PtTe5 in Cmmm, under an applied pressure of 3 GPa; rVV10; lowest optical phonon frequency at Γ (imaginary shown as negative): 18.21 cm-1
Cs2NaZnF6 in Fm-3m, under an applied pressure of 4 GPa; AM05 (remark: doubtful: the average over energy may be far from the value at the Fermi level itself, and can even change the other way); density of electronic states g(E) within roughly 0.2 eV on either side of the Fermi level: 0.927 states/eV per atom
CaYAu2Ga4 in Amm2; DFT (LDA); density of electronic states g(E) within roughly 0.2 eV on either side of the Fermi level: 0.253 states/eV per atom
Pb2Ge2STe3 in R3m; DFT (LDA) (remark: doubtful: it includes the strain energy of another functional's geometry); formation energy from the elements: -0.22 eV atom⁻¹
ilmenite-type MnNiO3, -3% equibiaxial strain in (0001), other strain components zero; DFT (r2SCAN); total magnetic moment per atom: 0.20 μB/atom [expt.: unstrained MnNiO3 (R-3): saturation moment per atom 0.088 μB (298 K, room temperature, not ground state)]
CsVTe2 in C2/c; DFT (r2SCAN); cell parameter a: 8.252 Å; unit cell dimension b: 13.69 Å; lattice parameter c: 6.400 Å; mass per unit volume: 4.393 g/cm^3; average distance from each atom to its closest neighbor: 2.950 Å; ∠(a, c) of the conventional cell: 113.3 °
Ba2GaAl in R3m; PET-OMat-S (machine-learned potential) (remark: without LO-TO splitting); highest phonon wavenumber at q = 0 (without LO–TO splitting): 264 cm-1
TaCu2 in Fmmm; PET-OMat-S (machine-learned potential); V/N: 14.0 A^3/atom